HSE06 hybrid DFT run on Ga3B2P5 (R3m), point defect Zn_{Ga} (site 3 of 3), site fraction 1/9 (remark: doubtful) finished: computed maximum bandgap in the neighbourhood of the Fermi energy = 1.059 eV, total magnetic moment per cell = 0.000 μ_B, largest local magnetic moment (spin contribution) = 0.000 μ_B
HSE06 hybrid DFT run on Zn8S3O2SeTe2 (Pmm2) finished: electronic DOS in a window of about ±0.4 eV centered on the Fermi energy = 0.059 states/eV per atom
DFT (PBEsol) run on NaTaN2(110) (I-42d), thickness t = 7.5 Å finished: computed minimum direct band gap = 1.163 eV
SCAN+rVV10 run on In3GaSe2S2 (P3m1), point defect Sn_{In} (site 4 of 6), site fraction 1/18 (remark: doubtful: it includes the strain energy of another functional's geometry) finished: energy of substitution = 1.61 eV